Computed values

Q: What does HSE06 give for La3SnN2 (Pmmn)?
A: The calculated energy gap is 0.0 eV.

Q: What does HSE06 with spin-orbit coupling give for Rb2Ba6Sb5HO (No. 140)?
A: The calculated energy gap is 1.4 eV.